PtAl2 [Fm-3m], interstitial C by r2SCAN meta-GGA (remark: not checked against measurements; a host atom left its site as it relaxed) → formation energy relative to that of C's most stable site (extreme Pt-rich limit, where a native defect costs no energy) 0.31 eV, formation energy relative to that of C's most stable site (extreme Al-rich limit, where a native defect costs no energy) 1.79 eV, formation energy relative to that of C's most stable site (chemical potentials midway between their two extremes) 1.05 eV
gas-phase dissociation Mo(MeCp)2⁺ → Mo(MeCp) + MeCp⁺ by ωB97M-V//ωB97X-D3(BJ) (remark: not checked against measurements; a ground state's spin is unsure) → dissociation energy at 0 K 7.79 eV
iridium [No. 225], Bi substitutional by PBEsol + defect scattering theory → residual resistivity in the dilute limit 4.58 μΩ cm per at.%
cubic diamond (carbon), Re substitutional, lowest formation energy configuration for each q by DD-r2SCAN → relaxation volume (charge 0) 14.5 Å³, slope of the formation energy with tensile biaxial strain in the (001) plane (charge 0, minimum over orientations) -785 meV/%, slope of the formation energy with tensile biaxial strain in the (001) plane (charge 0, maximum over orientations) -704 meV/%, slope of the formation energy with tensile strain under uniaxial stress along [110] (charge 0, minimum over orientations) -388 meV/%, slope of the formation energy with tensile strain under uniaxial stress along [110] (charge 0, maximum over orientations) -349 meV/%
interstitial C at the asymmetric 64° grain boundary (8 -9 1 12)/(3 2 -5 -18) in hcp Ru, site ranked 1 of 106 from the most stable by a learned potential, 0.8 solute atoms per nm² by r2SCAN meta-GGA (remark: not checked against measurements) → segregation energy from its most stable site in bulk Ru (negative if bound) -1.63 eV
TiO₂ crystallized in the anatase phase, (100) film at +2% biaxial strain, space group Imma, the ideal anatase cell's axes by r2SCAN+rVV10 (remark: this method missed its lab check; r2SCAN+rVV10 missed a lab check of how strain shifts anatase's soft mode) → soft-mode frequency along a 273 cm-1, soft-mode frequency along b 187 cm-1, soft-mode frequency along c 325 cm-1, soft-mode share of the ionic permittivity along a 0.75, soft-mode share of the ionic permittivity along b 0.93, soft-mode share of the ionic permittivity along c 0.99
fcc Ir(111)/Ta-terminated rocksalt TaN(111)/fcc Ir(111) heterostructure with a TaN thickness of 7 atomic planes, stacking sequence from the bottom, 4:3:4 surface-cell match, coherency strain at most 0.7%, relative azimuthal rotation of close-packed rows between neighbours 30° then 30°, twin relationship between the leads by PBEsol+SOC + Landauer transport (remark: the same calculation in r2SCAN missed its lab check on sharp joins of pure metals; an idealized interface) → specific resistance 1.26 fΩ m², mean electron reflection probability 69.8 %, Landauer conductance per area 0.5520 ×10¹⁵ S/m²
H interstitial in amorphous In-Ga-O (In:Ga = 2:1), realization no. 3 of the 180-atom cell, electron chemical potential at the CBM, atomic reference ½H₂ by HISS (remark: a learned potential made the glass; not checked against measurements; includes a lasting rearrangement of the glass) → formation energy at the most stable site (charge -1, as a hydroxyl beside two trapped electrons) 0.11 eV
the gas-phase dissociative electron attachment e⁻ + SiH2=NH → SiHNH⁻ + H, parent molecule: silanimine by ωB97M-V//ωB97X-D3(BJ) (remark: not checked against measurements) → thermochemical threshold energy at 0 K 1.70 eV
alpha-germanium, interstitial Ni atom, neutral defects, 1 × 10²⁰ cm⁻³, 300 K, RTA by HSE06 (partly with r2SCAN force constants) + T-matrix and Boltzmann transport (remark: the same calculation in r2SCAN missed its lab check; rough, as an atom is too loosely held to be harmonic) → phonon frequency (below which 50% of the heat is carried) 1.1 THz, phonon mean free path (below which 50% of the heat is carried) 890 nm
HZO [No. 4], W incorporated on the Hf sublattice, atomically ordered alloy by r2SCAN meta-GGA (remark: the spin is unsure) → unpaired electrons (charge +2) 0.0, unpaired electrons (charge +1) 1, unpaired electrons (charge 0) 2, unpaired electrons (charge -1) 3, unpaired electrons (charge -2) 2, unpaired electrons (charge -3) 1
carbon-depositing step CHC* → CH* + C* on the (111) face of rhodium by rev-vdW-DF2 (remark: this method missed its lab check) → activation barrier from the adsorbed reactant 0.87 eV